In experiments on AlBr3 (P21/c), the density is 3.2 g/cm³ (given as relative density) and the cohesive energy is 2.95 eV per atom (heats of formation). We ran r²SCAN+rVV10 on AlBr3 (space group C2/m, monoclinic) and found that its D_calc is 4.12 g/cm3, its energy relative to the most stable decomposition products is -353 meV per atom and its cohesive energy of the solid is 3.29 eV/atom.
We ran r²SCAN+rVV10 on Mg3NbON3 (space group Cm, monoclinic) and found that its D_calc is 4.57 g/cm3 and its cohesive energy of the solid is 5.36 eV/atom.
When perovskite Sc3AlN is calculated with DFT-r2SCAN, the D_calc is 3.42 g/cm3, the energy relative to the most stable decomposition products is -81 meV per atom, the cohesive energy of the solid is 5.29 eV/atom and the density of states at the Fermi level is 0.48 per eV per atom.
When Sc2TcIn (space group P4/mmm, tetragonal) is calculated with DFT-r2SCAN, the D_calc is 6.42 g/cm3, the energy relative to the most stable decomposition products is 7 meV per atom, the cohesive energy of the solid is 4.63 eV/atom and the density of states at the Fermi level is 0.66 per eV per atom.
We ran DFT-r2SCAN on Li3GaGeO5 (space group Pna21) and found that its D_calc is 3.81 g/cm3, its energy relative to the most stable decomposition products is -5 meV per atom and its cohesive energy of the solid is 4.74 eV/atom.
We ran DFT-r2SCAN on BeP2O4F4 (space group I-42d, tetragonal) and found that its D_calc is 2.06 g/cm3 and its cohesive energy of the solid is 5.05 eV/atom.
When kappa-carbide Co3AlC is calculated with DFT-r2SCAN, the D_calc is 6.97 g/cm3, the energy relative to the most stable decomposition products is 112 meV per atom, the cohesive energy of the solid is 5.18 eV/atom and the density of states at the Fermi level is 0.35 per eV per atom.
When CaRuB (space group P4/nmm, tetragonal) is calculated with DFT-r2SCAN, the D_calc is 3.93 g/cm3, the cohesive energy of the solid is 5.22 eV/atom and the density of states at the Fermi level is 0.552 per eV per atom.
We ran DFT-PBE on TaMoRu4B4 (space group P1, triclinic) and found that its D_calc is 10.72 g/cm3, its energy relative to the most stable decomposition products is 38 meV per atom, its cohesive energy of the solid is 7.04 eV/atom and its density of states at the Fermi level is 0.73 per eV per atom.
We ran DFT-PBEsol on PdAs3 (space group Im-3) and found that its D_calc is 6.84 g/cm3 and its density of states at the Fermi level is 0.56 per eV per atom.
When K2Na2Li2Te5 (space group Imm2, orthorhombic) is calculated with DFT-r2SCAN, the D_calc is 3.73 g/cm3, the energy relative to the most stable decomposition products is 62 meV per atom and the cohesive energy of the solid is 2.64 eV/atom.
We ran DFT-r2SCAN on Cs2SnBiAs (space group Ima2, orthorhombic) and found that its D_calc is 4.84 g/cm3, its energy relative to the most stable decomposition products is 19 meV per atom and its cohesive energy of the solid is 2.45 eV/atom.
We ran r²SCAN+rVV10 on MoB2O6 (space group Cm, monoclinic) and found that its D_calc is 3.20 g/cm3, its energy relative to the most stable decomposition products is 63 meV per atom and its cohesive energy of the solid is 6.27 eV/atom.
We ran DFT-r2SCAN on double perovskite Ba2CdTeO6 and found that its D_calc is 6.91 g/cm3, its energy relative to the most stable decomposition products is -67 meV per atom and its cohesive energy of the solid is 4.62 eV/atom.
We ran vdW-DF-cx on HgZnI4 (space group Pban, orthorhombic) and found that its D_calc is 5.67 g/cm3 and its energy relative to the most stable decomposition products is -1 meV per atom.
When ZnAu(CN)3 (space group Aem2, orthorhombic) is calculated with DFT-r2SCAN, the D_calc is 3.77 g/cm3, the energy relative to the most stable decomposition products is 290 meV per atom and the cohesive energy of the solid is 5.05 eV/atom.